Computed values

Compound, System, Theory, Remark, Result
unsupported (111) nanosheet comprising 6 cationic layers of m-HfO2 (P21/c), "bare, doped with 2 N for O and 1 O vacancy per 49 Å² cell, dopants in the second cation layer", r²SCAN on r²SCAN+rVV10 geometries, not checked against measurements; includes a lasting rearrangement of the host; includes a move of the O vacancy to the surface, solution energy (taking up NH3 and giving off H2O) 2.944 eV per N; change on doping in the vacuum-level step (face near the dopants minus far face) -0.78 eV
a free-standing (111) film of 6 cation layers cut from polar orthorhombic (Pca21) ZrO2, "polar axis c, with 1 × (OH⁻ added on the positive face and H⁺ added on the negative face), doped with 2 N for O and 1 O vacancy per 46 Å² cell, dopants in the middle layers", LDA on r²SCAN+rVV10 geometries, not checked against measurements; the doped film is only metastable, solution energy (taking up NH3 and giving off H2O) 2.922 eV per N